Relaxed structures from a DFT study of interstitial H in amorphous SnO2

They can include metastable forms and reference structures, such as a clean host or a free molecule. Learned potentials proposed many of the starting structures, and made any amorphous part.

A periodic cell (1 H, 104 O and 52 Sn atoms, charge -1), relaxed in HSE06:
157
Lattice="12.7129 0 0 0 12.7129 0 0 0 12.7129" pbc="T T T"
O 3.106 5.043 0.063
O 11.148 11.912 0.074
O 11.104 7.042 0.196
O 3.348 8.317 0.362
O 11.172 2.243 0.462
O 8.648 8.463 0.497
Sn 10 0.701 0.635
Sn 1.021 5.277 0.573
O 0.391 8.664 0.705
O 8.398 11.618 0.736
Sn 12.405 10.581 0.815
O 3.727 11.196 0.94
Sn 3.647 3.166 0.963
O 5.875 9.709 1.02
O 1.516 3.394 1.09
O 8.215 1.544 1.181
Sn 7.766 3.496 1.301
O 5.752 3.172 1.395
O 6.477 6.664 1.454
O 0.603 0.64 1.731
Sn 2.248 12.343 1.699
Sn 12.583 2.494 1.776
Sn 10.117 8.074 1.784
O 9.35 6.157 1.917
Sn 1.977 8.585 1.892
O 12.215 4.583 2.116
O 1.761 6.481 2.058
O 10.989 9.901 2.194
O 1.23 10.592 2.165
O 3.27 1.531 2.255
O 9.522 3.515 2.507
Sn 7.914 12.428 2.495
O 10.002 0.04 2.592
Sn 4.845 10.696 2.58
O 6.013 12.265 2.553
O 3.827 4.36 2.661
O 7.218 4.553 2.978
Sn 7.65 6.578 3.052
O 3.549 9.127 3.059
Sn 10.615 5.221 3.224
O 8.536 8.412 3.152
O 11.342 7.14 3.259
O 3.362 11.974 3.438
O 11.786 2.09 3.527
Sn 5.478 3.788 3.517
O 1.172 8.387 3.75
Sn 2.249 5.35 3.811
O 8.583 10.925 3.825
Sn 10.604 11.085 3.885
O 8.093 0.962 4.037
O 5.6 1.917 4.067
Sn 9.591 2.36 4.096
Sn 3.704 1.057 4.27
O 5.706 10.112 4.304
O 12.292 11.924 4.274
O 6.489 7.519 4.436
O 9.018 6 4.487
Sn 7.539 9.382 4.648
O 10.649 4.004 4.88
Sn 12.36 7.78 4.896
O 0.357 5.906 5.008
O 3.467 6.941 5.025
Sn 2.709 8.812 4.954
O 11.211 9.389 5.022
Sn 12.501 0.977 5.061
O 1.752 1.127 5.209
O 3.573 2.823 5.301
O 5.695 4.763 5.266
O 8.005 2.927 5.42
O 10.506 1.335 5.49
Sn 6.791 1.185 5.596
O 5.085 0.015 5.699
O 3.158 10.447 5.834
H 0.704 5.592 5.87
Sn 5.329 6.716 5.9
O 8.781 8.596 6.022
O 10.107 11.351 6.101
O 1.091 8.574 6.246
Sn 5.04 10.735 6.213
O 12.677 2.788 6.277
Sn 9.034 6.634 6.383
O 11.084 6.975 6.424
O 7.033 10.626 6.386
Sn 1.998 2.858 6.466
Sn 7.201 4.177 6.739
O 7.128 6.202 6.75
O 5.223 8.583 6.713
O 8.073 0.275 6.867
Sn 10.947 3.705 6.854
Sn 10.375 9.551 6.868
O 1.859 4.79 6.979
O 12.159 0.241 7.125
Sn 10.088 0.355 7.139
O 6.161 2.373 7.139
O 9.241 4.762 7.123
O 4.505 5.865 7.593
O 9.934 2.284 7.897
Sn 2.568 6.189 8.143
O 11.8 8.957 8.141
Sn 7.798 11.326 8.145
O 1.985 1.861 8.181
O 3.028 8.195 8.189
Sn 1.178 9.124 8.227
O 4.575 10.702 8.27
O 11.796 4.77 8.383
Sn 11.481 6.86 8.429
O 9.427 7.34 8.377
O 9.245 9.979 8.431
O 0.78 7.02 8.506
O 1.494 11.096 8.537
O 6.838 4.251 8.722
Sn 0.443 0.557 8.783
Sn 4.977 8.7 8.763
O 6.795 9.72 9.038
O 9.581 12.53 9.003
O 6.61 12.624 9.031
Sn 6.108 2.188 9.135
O 6.33 7.211 9.128
Sn 5.409 5.408 9.488
O 4.464 1.009 9.623
O 4.58 3.475 9.647
O 11.839 1.908 9.662
Sn 8.127 8.34 9.705
Sn 9.625 1.936 9.906
O 3.431 5.924 9.914
Sn 5.002 11.84 9.88
O 12.188 11.817 9.966
O 7.709 2.188 10.231
Sn 2.919 2.253 10.217
Sn 12.301 3.776 10.202
O 1.702 0.543 10.325
O 1.523 3.686 10.266
O 1.045 9.144 10.326
O 11.42 6.761 10.397
O 10.253 3.852 10.54
Sn 1.419 11.18 10.595
O 4.26 8.468 10.722
O 3.429 11.037 10.844
O 8.846 10.241 10.911
Sn 10.485 11.383 10.879
O 8.692 6.696 10.958
O 9.7 0.579 11.36
O 6.887 8.499 11.419
O 5.552 5.93 11.5
O 5.927 11.055 11.482
Sn 12.531 8.008 11.579
O 11.496 9.725 11.742
Sn 10.205 5.563 11.772
O 1.363 6.698 11.847
Sn 3.526 6.724 11.758
O 12.161 4.699 12.013
O 3.535 2.072 12.079
Sn 4.426 9.874 12.236
Sn 7.251 6.764 12.403
Sn 7.579 10.073 12.532
O 1.217 11.429 12.512
O 8.367 4.785 12.607

A periodic cell (104 O and 52 Sn atoms), relaxed in r2SCAN:
156
Lattice="12.7129 0 0 0 12.7129 0 0 0 12.7129" pbc="T T T"
O 3.097 5.039 0.096
O 11.11 11.996 0.103
O 11.126 7.024 0.203
O 11.136 2.304 0.359
O 3.376 8.331 0.371
Sn 0.957 5.275 0.53
O 8.679 8.481 0.483
Sn 9.878 0.813 0.558
O 0.361 8.71 0.722
O 8.442 11.673 0.753
Sn 3.545 3.162 0.917
Sn 12.363 10.655 0.851
O 3.716 11.159 0.928
O 1.473 3.374 0.997
O 5.914 9.717 1.043
O 8.026 1.644 1.054
Sn 7.643 3.575 1.332
O 5.504 3.358 1.509
O 6.448 6.69 1.463
Sn 2.254 12.364 1.642
O 0.564 0.6 1.653
Sn 12.553 2.461 1.694
Sn 10.136 8.064 1.788
Sn 1.992 8.709 1.849
O 9.325 6.156 1.893
O 1.768 6.556 1.944
O 12.202 4.576 2.033
O 10.985 9.911 2.244
O 1.217 10.625 2.213
O 3.203 1.588 2.256
O 9.466 3.519 2.46
O 5.995 12.321 2.497
Sn 7.908 12.452 2.509
O 9.92 0.413 2.566
Sn 4.865 10.723 2.57
O 3.55 4.562 2.925
O 7.107 4.567 3.037
Sn 7.633 6.586 3.055
O 3.579 9.15 3.068
Sn 10.598 5.174 3.183
O 8.545 8.425 3.152
O 11.356 7.097 3.261
O 3.361 11.993 3.397
O 11.902 2.114 3.51
Sn 5.296 3.86 3.608
Sn 2.287 5.844 3.738
O 1.275 8.274 3.738
O 8.661 10.956 3.816
Sn 9.65 2.206 3.939
Sn 10.676 10.906 4.05
O 8.012 0.955 4.055
O 5.558 1.965 4.059
O 12.317 11.893 4.182
Sn 3.69 1.064 4.263
O 5.739 10.18 4.305
O 6.483 7.555 4.439
O 9.018 5.963 4.458
Sn 7.562 9.408 4.655
O 10.639 3.925 4.812
O 0.653 5.739 4.766
Sn 12.467 7.571 4.908
Sn 12.551 0.938 5.033
O 3.505 6.962 4.966
Sn 2.741 8.892 4.973
O 11.335 9.247 5.122
O 3.469 2.924 5.156
O 1.81 1.032 5.28
O 5.662 4.79 5.336
O 10.527 1.194 5.375
O 8.032 2.918 5.431
Sn 6.778 1.239 5.609
O 5.069 0.058 5.707
O 3.155 10.542 5.835
Sn 5.395 6.735 5.939
O 8.836 8.565 5.982
O 10.131 11.245 6.133
O 1.165 8.485 6.249
Sn 5.062 10.785 6.224
O 12.695 2.732 6.251
Sn 9.111 6.595 6.343
O 11.239 6.7 6.358
O 7.068 10.599 6.405
Sn 2.008 2.842 6.482
O 5.182 8.615 6.677
O 8.079 0.266 6.846
Sn 10.991 3.711 6.784
Sn 7.252 4.171 6.753
O 7.195 6.211 6.754
Sn 10.39 9.452 6.949
O 12.171 0.178 7.078
Sn 10.099 0.336 7.085
O 6.108 2.408 7.142
O 1.994 4.704 7.072
O 9.294 4.75 7.143
O 4.555 5.934 7.625
O 9.961 2.264 7.818
O 1.984 1.83 8.195
Sn 2.596 6.164 8.166
O 3.051 8.196 8.198
O 11.855 8.877 8.151
Sn 1.209 9.103 8.244
Sn 7.826 11.35 8.17
O 9.547 7.363 8.27
O 4.557 10.724 8.258
O 11.862 4.696 8.376
Sn 11.554 6.76 8.415
O 9.223 9.914 8.482
O 1.512 11.095 8.529
O 0.829 6.992 8.575
O 6.88 4.265 8.739
Sn 0.452 0.495 8.751
Sn 4.982 8.716 8.76
O 9.584 12.483 8.952
O 6.616 12.662 9.026
Sn 6.102 2.193 9.14
O 6.38 7.243 9.113
O 6.768 9.777 9.07
Sn 5.448 5.421 9.512
O 4.44 1.006 9.578
O 11.822 1.853 9.64
O 4.596 3.488 9.684
Sn 8.141 8.379 9.697
Sn 9.619 1.953 9.838
O 3.455 5.906 9.942
Sn 5.017 11.849 9.88
O 12.188 11.771 9.949
Sn 2.911 2.233 10.206
O 7.714 2.201 10.23
Sn 12.306 3.715 10.194
O 1.675 0.528 10.342
O 1.533 3.678 10.336
O 1.058 9.147 10.348
O 11.402 6.783 10.39
O 10.235 3.858 10.489
Sn 1.435 11.177 10.609
O 4.264 8.464 10.715
O 3.447 11.035 10.846
O 8.688 6.725 10.911
O 8.826 10.291 10.915
Sn 10.489 11.405 10.898
O 9.648 0.584 11.295
O 6.874 8.536 11.433
O 5.559 5.946 11.523
O 5.95 11.109 11.513
Sn 12.514 8.033 11.585
Sn 10.193 5.565 11.731
O 1.361 6.713 11.845
Sn 3.528 6.725 11.772
O 11.464 9.755 11.784
O 12.135 4.698 11.968
O 3.529 1.994 12.074
Sn 4.474 9.867 12.222
Sn 7.258 6.796 12.412
Sn 7.601 10.109 12.548
O 1.227 11.411 12.535
O 8.283 4.828 12.588
